Calculated properties

Crystal; Case; Theory; Remark; Mixing energy relative to isostructural SnGeSe₄ and SnGeTe₄ sheets [meV/atom]
SnGeTe2Se2; sheet; WC; doubtful: it includes the strain energy of another functional's geometry; 32.23
Sn₂Ge₂Te₅Se₃; freestanding sheet; DFT-LDA; doubtful: it includes the strain energy of another functional's geometry; 23.05